First-principles data

an As vacancy near the interface of pseudomorphic Al0.25Ga0.75As on GaAs(001), 5.0 Å into the Al0.25Ga0.75As from interface 1, at a site bonded to 1 Al + 3 Ga, Fermi level at the VBM of GaAs, against grey As; r²SCAN (remark: one site in one model; the defect moves or rebonds away from this site; not converged with the cell's size; not checked against measurements); defect formation energy in charge state -3 5.77 eV
SiN(CH3)2 on the Ni/Si-terminated NiSi(010) surface (b < a < c setting); r2SCAN+rVV10//rev-vdW-DF2 (remark: the same calculation in rev-vdW-DF2 missed its lab check); ΔE_f [CH4(g)/NH3(g)/SiH4(g)/H2(g) reference] 0.20 eV
interstitial O near the interface of monoclinic HfO2(001) on amorphous SiO2, 0.3 Å into the monoclinic HfO2 from interface 2, bonded to 2 O at charge +2, bonded to 2 Hf + 1 Si at charge -2, Fermi level at the VBM of monoclinic HfO2, against O2 molecules; r²SCAN (remark: one site in one model; not checked against measurements); defect formation energy in charge state +2 -0.09 eV; defect formation energy in charge state 0 0.79 eV; defect formation energy in charge state -1 2.61 eV; defect formation energy in charge state -2 4.16 eV
atomic Al adsorbed on Al-terminated γ-TiAl(110) precovered with 15.3 Al per nm², 1.37 nm² cell; rev-vdW-DF2 (remark: this method missed its lab check on clean surfaces); formation energy with solid elemental Al as reference -0.07 eV; adsorption energy difference from the bare surface (positive if weaker) -0.30 eV
As vacancy near the interface of pseudomorphic In0.5Ga0.5P on GaAs(001), 2.1 Å into the GaAs from interface 1, at a site bonded to 4 Ga, Fermi level at the VBM of GaAs, against grey As; HISS (remark: one site in one model; the defect moves or rebonds away from this site; not converged with the cell's size; not checked against measurements); defect formation energy in charge state -3 7.58 eV
CHCHCC on the Al/Cu-terminated η2-CuAl(001) surface, with a the longest and b the shortest cell axis; optB88-vdW//rev-vdW-DF2 (remark: the same calculation in rev-vdW-DF2 missed its lab check); formation energy relative to CH4(g) and H2(g) 5.82 eV
Pt(cyclo[CCHCHCHCH])(CH3)3 adsorbed on Pt(111); RPBE//rev-vdW-DF2 (remark: the same calculation in rev-vdW-DF2 missed its lab check; an adsorbate's ring lies on the surface, and has nearly left its metal; a pose with a barely broken bond is lower; some starts fell apart, so it may be short-lived); formation energy w.r.t. Pt(s) + CH4(g) + H2(g) 9.98 eV
CH3CHI adsorbed on Ru(0001) precovered with 0.6 cymene per nm², 1.59 nm² cell, cymene: p-cymene; RPBE//rev-vdW-DF2 (remark: the same calculation in rev-vdW-DF2 missed its lab check on clean surfaces); reaction energy to form it from the gases CH4, HI and H2 3.36 eV
silicon on the carbon site near the interface of nitrided SiO2 on 4H-SiC(11-20), 6.8 Å into the 4H-SiC from interface 2, at a site bonded to 4 Si, Fermi level at the VBM of 4H-SiC, against Si and graphite; r²SCAN (remark: one site in one model; not checked against measurements); defect formation energy in charge state +2 4.58 eV; defect formation energy in charge state +1 4.27 eV; defect formation energy in charge state 0 4.34 eV
CCH2CHCC/Ir(100) adsorption system; r2SCAN+rVV10//rev-vdW-DF2 (remark: the same calculation in rev-vdW-DF2 missed its lab check); formation energy relative to CH4(g) and H2(g) 4.80 eV
SiHI2/CoSi(100) (Co/Si termination, Cp precoverage 1.9 nm⁻²), 1.56 nm² cell; rev-vdW-DF2 (remark: this method missed its lab check on clean surfaces); reaction energy to form it from the gases HI, SiH4 and H2 -3.61 eV
HCOO on Mo(321) with 3.6 preadsorbed N(CH3)2 per nm², 1.11 nm² cell; optB88-vdW//rev-vdW-DF2 (remark: the same calculation in rev-vdW-DF2 missed its lab check on clean surfaces); reaction energy to form it from the gases H2O, CH4 and H2 -0.23 eV; adsorption energy difference from the bare surface (positive if weaker) 0.36 eV
W(CO)4/W(110) adsorption system; r2SCAN+rVV10//rev-vdW-DF2 (remark: the same calculation in rev-vdW-DF2 missed its lab check; a ligand is bound by another atom than usual); ΔE_f [W(s), CH4(g), H2O(g), H2(g) reference] 3.92 eV
near-interface Zr_Al in an a-ZrO2/a-Al2O3 stack, 1.0 Å into the amorphous Al2O3 from interface 1, at a site bonded to 5 O, Fermi level at the VBM of amorphous ZrO2, against hcp Zr and fcc Al; HISS (remark: one site in one model; a hybrid's energy for a metal is a doubtful reference; not checked against measurements); defect formation energy in charge state +1 -4.97 eV; defect formation energy in charge state 0 0.48 eV
Al vacancy near the Si3N4/Al0.25Ga0.75N interface, polar faces of Al0.25Ga0.75N, 5.8 Å into the Al0.25Ga0.75N from interface 1, the metal face, (0001), of Al0.25Ga0.75N against Si3N4, at a site bonded to 4 N, Fermi level at the VBM of Al0.25Ga0.75N, against fcc Al; r²SCAN (remark: one site in one model; not checked against measurements); defect formation energy in charge state 0 9.38 eV; defect formation energy in charge state -1 10.56 eV; defect formation energy in charge state -2 11.73 eV
Ga_Al substitutional defect near the Al2O3/In0.5Ga0.5As(001) interface (cation-terminated In0.5Ga0.5As face), 3.3 Å into the amorphous Al2O3 from interface 2, the lower cation-terminated (001) face of In0.5Ga0.5As against Al2O3, at a site bonded to 5 O, Fermi level at the VBM of In0.5Ga0.5As, against α-Ga and fcc Al; r²SCAN (remark: one site in one model; includes a wider rearrangement of the stack; not checked against measurements); defect formation energy in charge state 0 2.43 eV
CH3C(O)CHC(CH2)O on IrSi(011) (axes b < a < c), Si termination, precovered with 15.3 Si per nm², 1.57 nm² cell; rev-vdW-DF2 (remark: this method missed its lab check on clean surfaces; the surface itself rearranges; an adsorbed state may be short-lived; the layer is metastable); reaction energy to form it from the gases CH4, H2O and H2 3.50 eV; adsorption energy difference from the bare surface (positive if weaker) -0.01 eV
CH3C(N)NC adsorbed on RuAl(110) exposing both Al and Ru atoms; optB88-vdW//rev-vdW-DF2 (remark: the same calculation in rev-vdW-DF2 missed its lab check); reaction energy to form it from the gases CH4, NH3 and H2 3.22 eV
CF2C(O)CC(CF3)O adsorbed on Al/Cu-terminated θ-CuAl2(101); RPBE//rev-vdW-DF2 (remark: the same calculation in rev-vdW-DF2 missed its lab check); ΔE_f [H2O(g)/CH4(g)/HF(g)/H2(g) reference] 11.08 eV
COOH adsorbed on Hf/N-terminated HfN(100); rev-vdW-DF2 (remark: this method missed its lab check); reaction energy to form it from the gases H2O, CH4 and H2 0.50 eV
interstitial O in amorphous In-Ga-Zn oxide (In:Ga:Zn = 1:2:1), at a site where it rests at charge 0 as a peroxide ion, with O bonded to Zn at 2.03 Å, In at 2.17 Å, and O bonded to In at 2.18 Å, In at 2.25 Å, In at 2.52 Å, Fermi level at the conduction band minimum, against ½O2; DD-PBE0 (remark: a learned potential made the glass; not checked against measurements, and a related check on crystals missed; one site in one model; a lower form exists); formation energy in charge state -2 -3.09 eV
missing W atom near the interface between an amorphous Al2O3 overlayer and monolayer WSe2, 3.2 Å into the monolayer WSe2 from interface 2, at a site bonded to 6 Se, Fermi level at the VBM of monolayer WSe2, against bcc W; HISS (remark: one site in one model; a hybrid's energy for a metal is a doubtful reference; not checked against measurements); defect formation energy in charge state +1 6.23 eV; defect formation energy in charge state 0 6.13 eV
atomic Rh adsorbed on Al/Rh-terminated RhAl(110) precovered with 3.0 Cl per nm², 1.01 nm² cell; rev-vdW-DF2 (remark: this method missed its lab check on clean surfaces); formation energy with solid elemental Rh as reference 1.10 eV; adsorption energy difference from the bare surface (positive if weaker) 0.07 eV
SiH3SiH2SiH2 adsorbed on Si-terminated NbSi2(10-12) precovered with 6.5 Br per nm², 1.53 nm² cell; optB88-vdW//rev-vdW-DF2 (remark: the same calculation in rev-vdW-DF2 missed its lab check on clean surfaces; the surface itself rearranges; an adsorbed state may be short-lived); formation energy relative to SiH4(g) and H2(g) -0.24 eV; adsorption energy difference from the bare surface (positive if weaker) 1.17 eV
near-interface H interstitial in HfO2/Ge(001), 0.2 Å into the amorphous HfO2 from interface 1, the upper (001) face of Ge against HfO2, bonded to 1 O at charge +1, bonded to 1 O at charge -1, Fermi level at the VBM of Ge, against H2 molecules; HSE (remark: one site in one model; includes a wider rearrangement of the stack; not converged with the cell's size; not checked against measurements); defect formation energy in charge state +1 -1.27 eV
oxygen vacancy in amorphous mixed In–W oxide, metal ratio In:W = 14:1, mean over 6 sites with 3 In around the O site, Fermi level at the conduction band minimum, against ½O2; HSE (remark: a learned potential made the glass; not checked against measurements; single trapped electrons weren't searched, and may be lower in hybrids); formation energy in charge state +2 2.13 eV
near-interface Ga_Hf in an a-HfO2/a-In3GaZn2O8 stack, 1.2 Å into the amorphous HfO2 from interface 2, at a site bonded to 6 O, Fermi level at the VBM of amorphous In3GaZn2O8, against α-Ga and hcp Hf; HISS (remark: one site in one model; a hybrid's energy for a metal is a doubtful reference; not checked against measurements); defect formation energy in charge state +1 4.71 eV; defect formation energy in charge state 0 7.46 eV; defect formation energy in charge state -1 9.20 eV
CF2/Rh(100) adsorption system; RPBE//rev-vdW-DF2 (remark: the same calculation in rev-vdW-DF2 missed its lab check); reaction energy to form it from the gases HF, CH4 and H2 2.39 eV
an O vacancy near the interface of SiO2 on the polar faces of Al0.25Ga0.75N, 1.8 Å into the amorphous SiO2 from interface 2, the N face, (000-1), of Al0.25Ga0.75N against SiO2, at a site bonded to 1 Ga + 1 Si, Fermi level at the VBM of Al0.25Ga0.75N, against O2 molecules; HISS (remark: one site in one model; not checked against measurements); defect formation energy in charge state 0 4.27 eV
RhCl adsorbed on Si-terminated MnP-type RhSi(011) (axes b < a < c) precovered with 3.8 Cl per nm², 1.58 nm² cell; RPBE//rev-vdW-DF2 (remark: the same calculation in rev-vdW-DF2 missed its lab check on clean surfaces); formation energy w.r.t. Rh(s) + HCl(g) + H2(g) -0.34 eV
Ti(CH2)* on TiSi2(131) (C54 phase, Si/Ti termination, cell with a < b < c); r2SCAN+rVV10//rev-vdW-DF2 (remark: the same calculation in rev-vdW-DF2 missed its lab check); formation energy w.r.t. Ti(s) + CH4(g) + H2(g) 0.65 eV
SiBr2N(CH3)2 on the Mo/Si-terminated (110) surface of tetragonal MoSi2; optB88-vdW//rev-vdW-DF2 (remark: the same calculation in rev-vdW-DF2 missed its lab check; some starts fell apart, so it may be short-lived); formation energy referenced to gas-phase CH4, NH3, SiH4, HBr and H2 -2.13 eV